Simulation summary

When gaseous Zr(SH)3⁺ (singlet, cation of: tris(sulfanyl)zirconium) is calculated with ωB97X-D3(BJ), the energy of zero-point vibrations is 0.726 eV, the smallest harmonic wavenumber is 69 cm-1 and the largest harmonic wavenumber is 2688 cm-1.
We ran HSE06 on r2SCAN+rVV10 geometries on La,F-codoped polar orthorhombic HfO$_2$ (Pca2₁) with La on 6.25% of cation sites and F on 3.12% of anion sites (relaxed lattice parameters and positions (zero stress), one Hf$_{30}$La$_2$O$_{62}$F$_2$ SQS, no configurational averaging) (remark: not checked against measurements) and found that its calculated energy band gap (counting any defect levels) is 6.04 eV.
When a Ga atom (bonded to 4 O; 2.96 Å from the defect) at an O vacancy holding one H (charge +1; as H on metal; the missing O was bonded to 2 In and 1 Zn; nearest metals Zn at 1.9 Å, In at 2.1 Å, In at 2.3 Å, Ga at 3.2 Å and Ga at 3.3 Å) in amorphous InGaZnO4 (cooled at 270 K/ps) is calculated with LAK on r2SCAN geometries (remark: such values missed their lab check; a learned potential made the glass), the ⁷¹Ga NMR quadrupolar coupling parameter C_Q is -14.0 MHz.
When dissociative electron ionisation of isolated Fe(CO)(NO)$_2$ (products: Fe(NO)$_2$, CO⁺, 2 e⁻) is calculated with B2GP-PLYP-D3(BJ)//ωB97X-D3(BJ) (remark: not checked against measurements), the thermodynamic energy threshold E$_{thr}$ at 0 K is 14.89 eV.
We ran PBE0-D3(BJ)/SMD//B3LYP-D4 on the aqueous cleavage of the Si-O bond of Si(CH3)3-OSi(OH)3 (a cluster model of a silylated oxide or low-k film) by HF2⁻ with NH4⁺ (reactants plus 3 explicit H2O, preformed etchant complex conc. 1 M, direct non-adduct route) (remark: this method missed its lab check) and found that its Gibbs free energy of activation ΔG‡ at 25 °C for the greatest climb from the reactants or any previously reached minimum is 86.3 kJ/mol and its log10 of the pseudo-first-order Eyring rate constant per bond in s⁻¹ at 25 °C and 1 mol/L preassociated etchant is -2.3.
We ran CCSD(T)//ωB97X-D3(BJ) on the gas-phase dissociative electron attachment e⁻ + PH(CF3) → PH + CF3⁻ (remark: not checked against measurements) and found that its thermodynamic energy threshold E$_{thr}$ at 0 K is 1.05 eV.
We ran harmonic transition-state theory on optB88-vdW//rev-vdW-DF2 on the reaction CHNH2* → NH2* + CH* on Mo/N-terminated β-Mo2N(001) (remark: the same calculation in rev-vdW-DF2 missed its lab check on barriers) and found that its log10 of the forward rate constant in s⁻¹ at 200 °C is 8.5, its log10 of the forward rate constant in s⁻¹ at 300 °C is 9.4, its log10 of the forward rate constant in s⁻¹ at 400 °C is 10.0 and its log10 of the site-normalized backward rate constant in s⁻¹ at unit coverages, 300 °C is -2.1.
When the reaction O-H* + Hf(NMe2)4 → O-Hf(NMe2)3* + HNMe2 (Hf(NMe2)4 = tetrakis(dimethylamido)hafnium) at a full inhibitor layer of methanesulfonic acid (bound by MeSO3H + OH* → CH3SO3* + H2O; 4.2 per nm²), less one molecule per cell, on amorphous HfO$_2$ surface bearing 6.7 OH groups per nm² (surface cell area 1.19 nm²) is calculated with r2SCAN+rVV10 (remark: not checked against measurements; an unconfirmed saddle; one patch of a glass that a learned potential made; the reference layer relaxed to a lower form), the E$_{TS}$ relative to the separated reactants is -0.60 eV, the activation energy from the adsorbed state is 0.30 eV and the inhibitor-induced shift in transition-state energy (inhibited minus uninhibited surface, each at its best site) is 1.46 eV.
We ran LAK on r2SCAN geometries on an O atom (bonded to 3 Ga; 2.87 Å from the defect) at interstitial H (charge -1; as H on metal; nearest metals Ga at 1.5 Å, Ga at 1.9 Å, Ga at 3.1 Å, Ga at 3.6 Å and In at 3.8 Å) in amorphous In-Ga-Zn-O (In:Ga:Zn = 2:3:1) (remark: such values missed their lab check; a learned potential made the glass; usually not the lowest form at this charge; includes a lasting rearrangement of the glass) and found that its ¹⁷O quadrupole coupling constant (C_Q) is 5.06 MHz.
We ran PBE0-D3(BJ)//ωB97X-D3(BJ) on the ionizing electron–Co(CO)$_2$(NO)(OH$_2$) collision in the gas phase that yields the Co(CO)$_2$(OH$_2$) cation, a neutral NO fragment and 2 free electrons (remark: not checked against measurements) and found that its thermodynamic energy threshold E$_{thr}$ at 0 K is 7.96 eV.
We ran DFT (r2SCAN) on wurtzite AlN co-doped with Ga (4.17% of cation sites) and La (4.17% of cation sites) (relaxed lattice parameters and positions (zero stress), one Al$_{44}$Ga$_2$La$_2$N$_{48}$ SQS, no configurational averaging) (remark: the same calculation in r2SCAN+rVV10 missed its lab check) and found that its high-frequency relative permittivity ε$_∞$ perpendicular to c is 4.47 and its ion-clamped dielectric constant parallel to c is 4.62.
When [Ge(C$_6$H$_4$O$_2$)(OH)$_4$]²⁻ dissolved in water (octahedral, singlet, ligand bound by 2 phenolic O; ligand, in any protonation state: catecholate) is calculated with B3LYP-D4/C-PCM with 12 explicit outer waters, the mean bond length from Ge to the ligand's phenolic O is 1.958 Å, the average Ge–O distance to the hydroxo ligands is 1.896 Å, the number of H-bonds donated to outer-shell waters is 2 and the number of H-bonds accepted by the solute from the outer waters is 8.
When cubic rocksalt (B1) AlN with 16.7% ytterbium substitution on the cation sublattice (relaxed lattice parameters and positions (zero stress), one Al$_{40}$Yb$_8$N$_{48}$ SQS, no configurational averaging) is calculated with HSE06 on r2SCAN+rVV10 geometries (remark: this method missed its lab check; 4f levels left out), the calculated energy band gap (counting any defect levels) is 3.34 eV.
When gaseous AlCl2(dmp)⁻ (doublet, anion of: dichloro(3-dimethylaminopropyl)aluminium) is calculated with ωB97X-D3(BJ) (remark: the ion is at best metastable), the energy of zero-point vibrations is 4.646 eV.
We ran DFT (r2SCAN) on a substitutional La impurity at the Zr site (LaZr) in hafnium zirconate (HfZrO$_4$) in Pc (polar orthorhombic phase, Hf and Zr in alternate (001) planes, charge -1, atom: Zr with 7 O at 1.98 to 2.30 Å, 3.8 Å from the defect) and found that its Zr Bader charge q (ground state) is 2.65 e and its defect-induced change in the Bader charge on zirconium is -0.02 e.
We ran transition-state theory on rev-vdW-DF2//r2SCAN+rVV10 on the reaction AlCl3 → AlCl2* + Cl* on bare Ru(0001) slab (supercell area 1.01 nm², p$_{gas}$ = 10 Pa) (remark: this method missed its lab check on sticking probabilities; the product can fall back, so it assumes a further step that takes 1 s) and found that its lg(r$_{net}$ / s⁻¹) per site, competing pathways excluded, T = 150 °C is 3.2, its lg(r$_{net}$ / s⁻¹) per site, competing pathways excluded, T = 250 °C is 2.6, its lg(r$_{net}$ / s⁻¹) per site, competing pathways excluded, T = 350 °C is 2.2 and its lg(r$_{net}$ / s⁻¹) per site, competing pathways excluded, T = 450 °C is 1.9.
When the Si + W system (two neutral atoms in free space) (spin-polarized (unrestricted), lowest state found) is calculated with scalar-relativistic r2SCAN, the total spin squared ⟨S²⟩ at an interatomic distance of 0.25 Å is 0.00, the total spin squared ⟨S²⟩ at an interatomic distance of 0.3 Å is 0.00, the total spin squared ⟨S²⟩ at an interatomic distance of 0.35 Å is 0.00, the total spin squared ⟨S²⟩ at an interatomic distance of 0.4 Å is 0.00, the total spin squared ⟨S²⟩ at an interatomic distance of 0.45 Å is 0.62 and the total spin squared ⟨S²⟩ at an interatomic distance of 0.5 Å is 0.00.
When an F atom (bonded to 2 Zr of the surface) of reacted NF3 (split into NO (with O from the slab, with no bond to the surface) and 3 × F (on Zr)) on bare monoclinic ZrO2(-111) (coverage 0.75 per nm²) is calculated with r2SCAN ΔSCF on r2SCAN+rVV10 geometries (remark: its lab check passed, but had no case like this; other products may be lower), the fluorine 1s ionisation energy referred to the adsorbate-free surface's vacuum level after calibration against a single measured line is 690.09 eV.
When the gas-phase reaction SbMe2(NMe2) → SbMe2 + NMe2 is calculated with ωB97M-V//PBE0-D3(BJ) (remark: not checked against measurements), the bond dissociation energy at 298 K (as an enthalpy) is 218.5 kJ/mol, the reaction Gibbs free energy at 298 K and 1 bar is 165 kJ/mol, the reaction Gibbs free energy at 500 K and 1 bar is 128 kJ/mol and the reaction Gibbs free energy at 700 K and 1 bar is 92 kJ/mol.
When wz-ZnO with a cation-site Mg concentration of 16.7% (stress-free, single Zn$_{40}$Mg$_8$O$_{48}$ special quasirandom structure, collective polarization reversal through the hexagonal-BN-like intermediate) is calculated with DFT (r2SCAN), the switched charge density along c divided by two (P$_s$) is 83.6 μC/cm2.
We ran RPBE on rescaled r2SCAN geometries on a free-standing 2.33 nm thick (110) film of IrAl in Pm-3m (11 ML, T = 300 K, I ∥ [1-10]) (remark: not checked against measurements) and found that its ballistic Landauer conductance per unit width at μ − E$_F$ = -0.2 eV is 9.13 G₀/nm, its ballistic Landauer conductance per unit width at μ − E$_F$ = -0.1 eV is 8.31 G₀/nm, its ballistic Landauer conductance per unit width at μ − E$_F$ = +0.1 eV is 8.00 G₀/nm and its ballistic Landauer conductance per unit width at μ − E$_F$ = +0.2 eV is 9.49 G₀/nm.
When a vacancy of N at the 180° domain wall on (21-30) in wurtzite AlN (an IDB* with a kink every 2½ cells, whose step moves those kinks, at +4% biaxial strain across the polar axis, charge +1, one defect per 83 Å² of wall) is calculated with HSE06 on r2SCAN+rVV10 geometries (remark: not checked against measurements), the activation energy for motion of an equal area of pristine domain wall is 0.654 eV.
We ran DFT (r2SCAN) on a Zn atom (bonded to 4 O; 3.62 Å from the defect) at an O vacancy holding one H (charge -1; as H on metal; the missing O was bonded to 3 In and 1 Zn; nearest metals In at 1.7 Å, Zn at 2.0 Å, Zn at 2.2 Å, Zn at 2.7 Å and Zn at 3.0 Å) in amorphous In-Zn oxide (In:Zn = 1:3) (remark: not checked against measurements; a learned potential made the glass; it may ionize in a larger cell; metals trap two of the electrons, and in HSE06 such forms are almost never as stable as charge +1; without the cell's charged background, about 0.2 eV higher per unit of positive charge; with the core hole its sign may differ) and found that its Zn 1s binding energy shift in the initial-state approximation, relative to the Zn mean in the pristine film is -0.09 eV and its Zn 1s binding energy shift in the initial-state approximation, relative to the same atom without the defect is 0.22 eV.
When a C atom (in C5H3F6O2; bonded to 3 F and C; one of 2 alike) of reacted hexafluoroacetylacetone (enol) (turned into C5H3F6O2 (with H from the slab, on Si)) on H/Si(100)-(2×1) (1 ML, one H per dimer atom) (coverage = 0.85/nm2) is calculated with r2SCAN ΔSCF on r2SCAN+rVV10 geometries (remark: not checked against measurements; other products may be lower), the C 1s BE shift relative to the C site in gaseous H(hfac) with bonds to 3 F and C and heavy-atom neighbors at 1.34, 1.34, 1.34 and 1.52 Å is -2.10 eV, the initial-state part of the C 1s shift (relative to C bonded to 3 F and C in gaseous Hhfac, 1.34, 1.34, 1.34 and 1.52 Å from its heavy neighbours) is -1.07 eV and the final-state (screening) part of the C 1s shift (relative to C bonded to 3 F and C in gaseous Hhfac, 1.34, 1.34, 1.34 and 1.52 Å from its heavy neighbours) is -1.03 eV.